r2SCAN+U and HSE06 run on Magnéli phase Ti8O15 finished: max. polar LO freq. = 842 cm-1